Simulation summary

Formula & Symmetry & System & Functional & Mean radial displacement of the defect's first coordination shell (positive outward) [Å] & Largest atomic shift in the host crystal [Å] \\
\hline
GaAl4Sb5 & I-4 & neutral V_Sb defect (next to 3 Al and 1 Ga), 30-atom simulation cell & PBEsol & -0.351 & 0.696 \\
CaCrF6 & R-3 & neutral V_Ca defect, 32-atom simulation cell & r²SCAN & 0.083 & 0.107 \\
La4AgAl & P4/mmm & neutral Al-on-La antisite (next to 4 Ag, 1 Al and 9 La), 24-atom cell & r²SCAN & -0.151 & 0.429 \\
ScVPd14 & P4/mmm & neutral Pd vacancy (site 3 of 5), 32-atom cell & r²SCAN & -0.030 & 0.033 \\
Ti5MoCu2 & I4/mmm & neutral V_Ti defect (next to 4 Cu, 2 Mo and 8 Ti), 32-atom simulation cell & r²SCAN & -0.150 & 0.612 \\
Ba2CuGe3 & Fmmm & neutral V_Ba defect (next to 4 Cu and 8 Ge), 24-atom simulation cell & r²SCAN & 0.034 & 0.125 \\
RuRhZnSn & F-43m & neutral V_Sn defect, 32-atom simulation cell & r²SCAN & -0.020 & 0.091 \\
ScRuGa & P-62m & neutral V_Sc defect, 27-atom simulation cell & r²SCAN & -0.086 & 0.372 \\
SrAu11Cu & P-1 & neutral V_Au defect (next to 12 Au, 1 Cu and 1 Sr), 26-atom simulation cell & r²SCAN & -0.037 & 0.202 \\
WMo3S2Te6 & Cm & neutral Te vacancy (site 1 of 6), 24-atom cell & r2SCAN+rVV10 & -0.033 & 0.094 \\
Sc3CoAg2 & Cmmm & neutral V_Ag defect (next to 6 Ag and 8 Sc), 36-atom simulation cell & r²SCAN & 0.007 & 0.071 \\
Cd5ZnSe5Te & Pmm2 & neutral Se vacancy (site 4 of 5), 24-atom cell & HSE06 & -0.226 & 0.938 \\